1. niobium chromium selenide NbCr2Se6 in C2/m, V(Se)[0] center (next to 3 Cr), 27-atom supercell: r2SCAN+rVV10 DOS within ~0.4 eV of EF 0.299 states/eV per atom, spin polarization around the Fermi energy 57.56 %, net spin magnetisation per cell 16.63 Bohr magnetons, largest local magnetic moment (spin contribution) 2.908 Bohr magnetons
2. SiTe in R-3m, Ni substituting for Si, 1 in 14: r2SCAN+rVV10 DOS within ~0.4 eV of EF 0.278 states/eV per atom
3. ScZr9In2 intermetallic in P4/mmm: DFT-LDA DOS within ~0.4 eV of EF 1.165 states/eV per atom
4. Y3Zn2Al7 intermetallic in R-3m, V(Y)[0] center (20-fold site), 48-atom supercell: DFT (PBEsol) DOS within ~0.4 eV of EF 0.333 states/eV per atom
5. CrGeO4 in I41md: HSE06 hybrid DFT DOS within ~0.4 eV of EF 0.001 states/eV per atom, largest local magnetic moment (spin contribution) 1.880 Bohr magnetons
6. Au5In intermetallic in R32, Sn(In) center, site fraction 1/4: r2SCAN meta-GGA (remark: doubtful) DOS within ~0.4 eV of EF 0.324 states/eV per atom
7. TiTaRu6 intermetallic in P4/mmm, C(i)[0] center, 32-atom supercell: N12 DOS within ~0.4 eV of EF 1.056 states/eV per atom
8. PtNiAl3 intermetallic in P3m1, Pb(Pt) center (site 2 of 3), site fraction 1/12: HISS DOS within ~0.4 eV of EF 0.165 states/eV per atom